wurtzite GaN with Zn on 8.33% of the cation sites and Zr on 8.33% of the cation sites, (0001) film at +2% biaxial strain, one quasi-random Ga40Zn4Zr4N48 cell, uniform polarization reversal through the layered hexagonal structure; HSE06 on r2SCAN+rVV10 geometries (remark: not checked against measurements); switching barrier: 363.3 meV per formula unit
gas-phase ligand exchange between Ta(N(CH3)2)5 and SiH2Cl2 yielding TaH(N(CH3)2)4 and SiHCl2N(CH3)2; PW6B95-D3(BJ)//ωB97X-D3(BJ) (remark: not checked against measurements); reaction enthalpy at 298 K: -5.5 kJ/mol
isolated HfO2(011) slab of 5 cation layers cleaved from the bulk polar orthorhombic Pmn21 phase, indexed on a 3.4 × 5.1 × 3.8 Å cell, with 2 × (O replaced by NH) on each face per 43 Å² cell; r2SCAN+rVV10 (remark: not checked against measurements; it may have no barrier to the lower form; only metastable); mean bond length in cation layer 1 (counted from the polarization's positive face): 2.126 Å; mean bond length in cation layer 2 (counted from the polarization's positive face): 2.119 Å; mean bond length in cation layer 3 (counted from the polarization's positive face): 2.109 Å; mean bond length in cation layer 4 (counted from the polarization's positive face): 2.107 Å; mean bond length in cation layer 5 (counted from the polarization's positive face): 2.110 Å
pristine InP(110), reaction Ga(C2H5)3(g) → Ga(C2H5)2* + C2H5* (dissociative adsorption; Ga(C2H5)2 goes to the P atom and C2H5 to the In atom) at two bonded surface atoms (bare In and bare P), 1.47 nm² cell; HSE06-D3(BJ)//r2SCAN+rVV10 (remark: its k-points omit Γ, so the gap may be too wide); theoretical gap of the thin slab with its surface states (before the step): 2.37 eV; highest occupied level of the slab (before the step, relative to vacuum): -5.83 eV; lowest unoccupied level of the slab (before the step, relative to vacuum): -3.46 eV; theoretical gap of the thin slab with its surface states (at the transition state): 2.41 eV; theoretical gap of the thin slab with its surface states (with the products adsorbed): 2.42 eV
gas-phase proton-transfer reaction Sn(CH3)3(OH) + H2O → Sn(CH3)2(OH)2 + CH4; ωB97M-V//ωB97X-D3(BJ); Eckart tunneling factor at the highest transition state (100 °C): 3.2; Eckart tunneling factor at the highest transition state (200 °C): 1.9; Eckart tunneling factor at the highest transition state (300 °C): 1.5; Eckart tunneling factor at the highest transition state (400 °C): 1.4
amorphous Ga-Zn oxide (Ga:Zn = 1:2), O atom (bonded to 1 Ga and 2 Zn; 3.48 Å from the defect) at an O vacancy holding two H (charge 0; as two H on metals; the missing O was bonded to 4 Zn; nearest metals Zn at 1.6 Å, Zn at 1.8 Å, Zn at 2.3 Å, Zn at 2.6 Å and Zn at 3.4 Å); r2SCAN meta-GGA (remark: such values missed their lab check; a learned potential made the glass); quadrupole coupling C_Q of ¹⁷O: 4.86 MHz; field-gradient asymmetry η: 0.13
Pca2₁ Hf0.5Zr0.5O2 with 6.25% Tb on cation sites, compensated by vacancies on 1.56% of O sites, stress-free, one quasi-random Hf15Zr15Tb2O63 cell, single domain, axis 1 the long one and 3 along the polarization as counted from fluorite; DFT-LDA (remark: not checked against measurements); piezoelectric constant e33: -1.57 C/m²; piezoelectric constant e31: -0.93 C/m²; piezoelectric constant e32: -1.50 C/m²; piezoelectric constant e15: -0.11 C/m²; piezoelectric constant e24: 0.72 C/m²
amorphous multicomponent oxide with In, Ga and Zn cations in a mole ratio of 5:1:3, O atom (neighbours Zn at 1.93 Å (which has 4 O), In at 2.15 Å (6 O), In at 2.17 Å (5 O), In at 2.22 Å (5 O)), defect-free, quenched sample 2, 1 eV broadening, energy scale calibrated to ZnO's measured peak; r2SCAN with a full core hole (remark: such values missed their lab check; a learned potential made the glass); onset of the O K-edge absorption (where the cross-section reaches 0.25 Mb): 531.69 eV; centroid of the O K-edge absorption (over 528 to 548 eV): 538.39 eV; peak energy of the O K-edge absorption (1st of 4 peaks): 533.2 eV; peak energy of the O K-edge absorption (2nd of 4 peaks): 535.0 eV; peak energy of the O K-edge absorption (3rd of 4 peaks): 537.5 eV; peak energy of the O K-edge absorption (4th of 4 peaks): 539.9 eV
wurtzite gallium mononitride, In–vacancy defect pair (In_Ga–V_N), charge 0, spin 1/2, about Cs symmetry, nucleus: N with 4 Ga at 1.93 to 1.96 Å, 3.85 Å from the atom with the most spin, mean of 2 alike; PBEsol on HSE06 geometries; isotropic ¹⁴N hyperfine coupling a: 14.7 MHz; axial ¹⁴N hyperfine coupling b (A∥ = a + 2b): 0.86 MHz; quadrupole coupling eQVzz/h of ¹⁴N: 0.42 MHz; net spin on the atom (in its Voronoi cell): 0.023 electrons
Sr/Ta co-substituted rutile TiO2 (1 Sr and 2 Ta per 16 f.u., each replacing one Ti), lowest arrangement found, stress-free, space group P1, the ideal rutile cell's axes a ≤ b; GGA-PBEsol (remark: the same calculation in r2SCAN+rVV10 missed its lab check; the rutile cell can't hold a distortion that may lower it; the cell is polar, so this may be a frozen ferroelectric's response; undoped rutile TiO2 comes out much too soft); soft-mode frequency along a: 50 cm-1; soft-mode frequency along b: 50 cm-1; soft-mode frequency along c: 72 cm-1; soft-mode share of the ionic permittivity along a: 0.16; soft-mode share of the ionic permittivity along b: 0.11; soft-mode share of the ionic permittivity along c: 0.13
one In atom on free-standing pristine monolayer WSe2 in the 1H phase, under 4% biaxial tension; r2SCAN+rVV10 (remark: this method missed its lab check); binding energy (at its deepest site, against the free atom, positive if bound): 1.40 eV; energy relative to the free atom (at the transition state for passing through): 2.29 eV; energy relative to bulk In (at its deepest site): 1.25 eV; energy relative to bulk In (at the transition state for passing through): 4.93 eV
the reaction CH3NH* → CH3N* + H* on Al-terminated D023-ZrAl3(110); r2SCAN+rVV10//rev-vdW-DF2 (remark: not checked against measurements); reaction energy (each species adsorbed separately): 0.30 eV
Pt2Al3 (space group P-3m1), free-standing 1.9 nm thick (10-10) film, 16 atomic layers, both faces Al-terminated, 300 K, current along [1-210]; PBEsol on rescaled r2SCAN geometries (remark: not checked against measurements); ballistic conductance per width: 9.66 G₀/nm; ballistic conductance per cross-sectional area: 0.395 ×10¹⁵ S/m²; ratio to the bulk's ballistic conductance per area: 0.815; ratio to the bulk's conductivity (at the same constant relaxation time): 0.750
NiSi2, (597) surface, fluorite structure, unreconstructed, terrace ending in a whole Si-Ni-Si layer, vicinal to (111), lowest-energy edge termination in PBEsol at midway chemical potentials, whose least coordinated atom is Si with 5 neighbours, stoichiometric; LDA on rescaled PBEsol geometries (remark: not checked against measurements); surface energy: 1.5 J/m²
amorphous In-Zn oxide (In:Zn = 1:5), In atom (with a share of the trapped electrons; neighbours O at 2.13, 2.22, 2.29 and 2.34 Å; nearest metal Zn at 2.55 Å; 1.93 Å from the defect) at an O vacancy with one H 4.0 Å away (charge -1; as H on metal; the missing O was bonded to 4 Zn; the metals nearest to the vacant site are In at 1.9 Å, Zn at 2.0 Å, Zn at 2.0 Å, Zn at 2.0 Å and In at 3.2 Å); r2SCAN meta-GGA (remark: not checked against measurements; a learned potential made the glass; it may ionize in a larger cell; metals trap two of the electrons, and in HSE06 such forms are almost never as stable as charge +1; without the cell's charged background, about 0.2 eV higher per unit of positive charge; with the core hole its sign may differ); initial-state In 1s binding-energy shift (relative to its element's mean in the defect-free film): 0.12 eV; initial-state In 1s binding-energy shift (relative to the same atom without the defect): -0.07 eV
Ir (space group Fm-3m), solute In on the (111) surface, unreconstructed, with the B step (close-packed, with a triangular microfacet), on the vicinal (332) surface with terraces 12.5 Å wide, one In per 8.1 Å of step, with In as an adatom on the terrace, in an fcc hollow; GGA-PBEsol; height above the unrelaxed terrace: 2.24 Å; shortest In-Ir distance: 2.78 Å
amorphous Ga-Zn oxide (Ga:Zn = 1:1), Ga atom (neighbours O at 1.84, 1.85, 1.85 and 1.89 Å; nearest metal Zn at 3.19 Å; 4.93 Å from the defect) at an O vacancy holding one H (charge 0; as H on metal; the missing O was bonded to 1 Ga and 3 Zn; nearest metals Zn at 1.8 Å, Zn at 1.9 Å, Ga at 1.9 Å, Ga at 2.9 Å and Zn at 3.0 Å); HSE06 on r2SCAN geometries (remark: not checked against measurements; a learned potential made the glass; it may ionize in a larger cell; this method's Ga and In couplings were 30 to 70% too small in two measured radicals; the isotropic part lacks core polarization; this form is never the stable one in HSE06); isotropic ⁶⁹Ga hyperfine coupling: 161 MHz; principal ⁶⁹Ga hyperfine value (smallest in size): 156 MHz; principal ⁶⁹Ga hyperfine value (middle in size): 157 MHz; principal ⁶⁹Ga hyperfine value (largest in size): 168 MHz
gas-phase ligand exchange between MoF5 and SiH2I2 to form MoF4I and SiH2FI; transition-state theory with Eckart tunneling on PW6B95-D3(BJ)//ωB97X-D3(BJ) (remark: not checked against measurements); log10 of the rate constant in cm³ molecule⁻¹ s⁻¹ (100 °C, high-pressure limit): -16.4; log10 of the rate constant in cm³ molecule⁻¹ s⁻¹ (200 °C, high-pressure limit): -16.2; log10 of the rate constant in cm³ molecule⁻¹ s⁻¹ (300 °C, high-pressure limit): -16.0; log10 of the rate constant in cm³ molecule⁻¹ s⁻¹ (400 °C, high-pressure limit): -15.9
boron nitride (space group F-43m, #216), Be–vacancy defect pair (Be_B–V_N), charge -1, spin 1/2, about Cs symmetry, nucleus: B with 3 N at 1.54 to 1.57 Å, with the most spin; r2SCAN on HSE06 geometries (remark: in a test radical the isotropic part was over 25% off the all-electron value); isotropic ¹¹B hyperfine coupling a: 334 MHz; axial ¹¹B hyperfine coupling b (A∥ = a + 2b): 38.1 MHz
SiO2 (space group P41212), α-cristobalite structure, in shear on (010) along [100], other stresses relaxed; HSE06 on r2SCAN geometries (remark: the same calculation in r2SCAN missed its lab check; in r2SCAN an instability sets in before the peak); ideal shear strength (estimated at r2SCAN's peak strain): 17.3 GPa
rutile titanium(IV) oxide, Zn-on-Ti substitution, charge -1, spin 1/2, about Cs symmetry, nucleus: O with 3 Ti at 1.93 to 2.00 Å, 2.72 Å from the atom with the most spin, mean of 2 alike; HSE06 hybrid DFT (remark: this charge is never the stable one); net p spin on the atom (in its PAW sphere): 0.027 electrons
a-La2O3, reaction La-O + NH3 → La-NH2 + H-O of one molecule with one La-O bond, at one 2.36 Å bond picked as typical, with the attacked La bonded to 6 O, and the leaving O to 4 La at angles of 100°, 120° and 133° to the bond; r2SCAN+rVV10 (remark: not checked against measurements; a learned potential made the glass; other bonds change too; the search is unsure in glasses with a metal); energy of the molecule beside the bond before it reacts (relative to the free gas and the empty glass): 0.23 eV
SiMe3(NMe2) adsorbed on bare WC(0001), ending in W, coverage 1.14 per nm², intact; r2SCAN+rVV10 (remark: at best metastable, as a reacted form is lower in r2SCAN+rVV10); net Bader charge on the adsorbate: -0.11 e; work function change on adsorption: -1.64 eV
N2 adsorbate on the Si/Ti-terminated Ti5Si3(0001) facet; detailed balance with unit sticking on rev-vdW-DF2 (remark: this method missed its lab check on binding energies; the program warned about an electronic state); log10 of the desorption rate constant in s⁻¹ (200 °C): -9.6; log10 of the desorption rate constant in s⁻¹ (300 °C): -5.0; log10 of the desorption rate constant in s⁻¹ (400 °C): -1.9